First-principles data

r2SCAN gives Nb dissolved interstitially in amorphous silicon nitride SiN:H with 20% H (q = +4, average of the lowest-energy sites of the cells) (remark: the glass is a bond-switching model; the guest binds to a flaw of the glass in some cells) a q_Bader(Nb) of 2.15 e and a total spin moment of the cell of 1 Bohr magnetons.